DFT results

orthorhombic Hf0.5Zr0.5O2(100)/amorphous SiO2 stack, Hf atom (bonded to 6 O at 1.96 to 2.82 Å and 1 H at 1.98 Å; bonded to the added H; 1.3 Å into the orthorhombic Hf0.5Zr0.5O2 from the interface) at an O vacancy with added H (charge +1; 0.4 Å into the orthorhombic Hf0.5Zr0.5O2 from the interface) in a stack
functional: r²SCAN ΔSCF on HSE06 geometries
remark: atoms' shifts narrowly missed their lab check; one small model of the interface; the alloy is an ordered stand-in; includes a wider rearrangement of the stack; the frozen core made Hf's shifts 21% too large in test molecules
Hf 4f BE shift with respect to the mean line of pristine o-Hf0.5Zr0.5O2: -0.04 eV

bilayer of a-HfO2 on top of a-SiO2, Hf atom (bonded to 2 H at 1.88 to 1.92 Å and 5 O at 2.01 to 2.33 Å; bonded to the added H; 1.4 Å into the amorphous HfO2 from the interface) at an O vacancy with added 2 H (charge -2; 1.1 Å into the amorphous HfO2 from the interface) in a stack
functional: PBEsol ΔSCF on HSE06 geometries
remark: atoms' shifts narrowly missed their lab check; one small model of the interface; the frozen core made Hf's shifts 21% too large in test molecules
Hf 4f CLS vs. the same atom with the defect absent: -1.35 eV
Hf 4f chemical shift due to initial-state effects, relative to the same atom in the defect-free system: -0.91 eV
final-state contribution to the Hf 4f core-level shift relative to the same atom without the defect: -0.44 eV